We ran HSE06 on TiBaO3 [I-43m, cubic] and found that its theoretical minimum direct band gap is 3.71 eV. As measured, TiBaO3 (P4mm) has a smallest direct gap of 3.05 eV (298 K, optical absorption).
When Sn2K2O3 [R32, rhombohedral] is calculated with HSE06, the theoretical minimum direct band gap is 1.76 eV.